Simulation summary

diamond-cubic Ge, Li<sub>i</sub>–Al<sub>Ge</sub>, at the measured lattice, charge 0, atom: Li with 1 Al at 2.55 Å and 9 Ge at 2.55 to 2.87 Å, part of the defect / r2SCAN ΔSCF (remark: such values missed their lab check, which had only other elements; one k-point can split like atoms by about 0.3 eV) / Li 1s XPS chemical shift vs. interstitial Li (q = +1) -0.39 eV / initial-state contribution to the Li 1s core-level shift relative to interstitial Li in charge state +1 -0.36 eV / final-state relaxation contribution to the Li 1s BE shift (reference: Li interstitial at charge +1) -0.03 eV
zinc-blende AsGa in F-43m, Li<sub>i</sub>–Mg<sub>Ga</sub>, charge 0, atom: Li with 4 As at 2.48 to 2.51 Å, 1 Mg at 2.89 Å and 5 Ga at 2.89 to 2.92 Å, part of the defect / HSE06 ΔSCF on r2SCAN geometries (remark: such values missed their lab check, which had only other elements; one k-point can split like atoms by about 0.3 eV) / Li 1s XPS chemical shift vs. Li on the Ga site (q = -2) 2.76 eV
wurtzite GaN in P63mc, Sc on Ga's site next to interstitial Li, charge +1, atom: Li with 3 N at 1.90 to 1.94 Å and 6 Ga at 2.29 to 2.42 Å, part of the defect / r2SCAN ΔSCF (remark: such values missed their lab check, which had only other elements) / Li 1s XPS chemical shift vs. Li on the Ga site (q = -2) 3.68 eV / initial-state term of ΔE<sub>B</sub>(Li 1s) (reference: Li on the Ga site, defect charge -2) 4.15 eV / final-state component of the Li 1s CLS (vs. Li_Ga with q = -2) -0.47 eV
β-Ga2O3 in C2/m, Hf on Ga's site next to Li on Ga's site, charge -1, on the Ga site with 6 O at 1.94 to 2.07 Å, atom: Li with 6 O at 1.96 to 2.36 Å, part of the defect / r2SCAN ΔSCF (remark: such values missed their lab check, which had only other elements) / Li 1s XPS chemical shift vs. Li on the Ga site (q = -2) 0.56 eV / initial-state term of ΔE<sub>B</sub>(Li 1s) (reference: Li on the Ga site, defect charge -2) 0.58 eV / final-state component of the Li 1s CLS (vs. Li_Ga with q = -2) -0.02 eV